Simulation summary

MN15-L run on monoclinic Ca2ScAgTe4 (P2/m) finished: hole conductivity effective mass (directional harmonic mean) = 0.427 m₀
BLYP run on monoclinic Y2InAlN4 (Pm), Si substituting for Al (Si_Al), 1 out of 4 (remark: doubtful: it includes the strain energy of another functional's geometry) finished: substitution energy E_sub = 1.46 eV
PBEsol+DMFT run on Ta2TiC3 (P-3m1), neutral C vacancy (site 3 of 4), 48-atom cell finished: maximum dynamically screened moment of a d shell in the paramagnetic state = 0.037 μB, largest instantaneous d-shell magnetic moment = 1.516 μB
GGA-PBEsol run on orthorhombic Rb2VAs2 (Ibam), Ta substituting for vanadium (Ta_V), 1 out of 6 (remark: doubtful: it relaxed to a cell whose proportions differ from the given one's by over 8%) finished: substitution energy E_sub = 0.15 eV
r²SCAN run on Hf2ZrIn4 (P4/mbm) finished: cell volume per atom = 23.3 A^3/atom
r²SCAN run on monoclinic Li2MgZrS4 (P2/m) finished: B_0 = 57 GPa
r²SCAN run on rhombohedral RbSr2O6I (R-3), Se substituting for I (Se_I), 1 out of 4 finished: unit-cell edge length a = 6.276 Å, lattice constant c = 14.31 Å, average nearest-neighbor distance at the 6-coordinate dopant site = 1.801 Å, atomic volume change ΔΩ/Ω_0 = -1.490 %
r²SCAN+SOC run on tetragonal In8Se (I4/mmm) finished: electronic DOS in a window of about ±0.2 eV centered on the Fermi energy = 0.440 states/eV per atom
PET-OMAD-S (machine-learned potential) run on orthorhombic TaFeSi (Pnma), Ti substituting for Ta (Ti_Ta), 1 out of 8 finished: substitution energy E_sub = -0.33 eV
HSE06 run on rhombohedral Ta3Mo2 (R-3m), neutral Mo vacancy (V_Mo), supercell of 35 atoms, under tantalum-rich conditions (remark: doubtful: it includes the strain energy of another functional's geometry) finished: defect formation enthalpy ΔH_f = 3.18 eV
SOGGA run on SnCo3Ge2 (P6/mmm) finished: electronic DOS in a window of about ±0.4 eV centered on the Fermi energy = 0.581 states/eV per atom
r²SCAN+D3(BJ) run on monoclinic TaS5 (P2_1/m), sheet, 2-layer stack finished: nearest-neighbor distance averaged over all atoms = 2.162 Å, separation of the outermost nuclei along the surface normal = 10.45 Å, mean spacing of neighbouring layers = 6.264 Å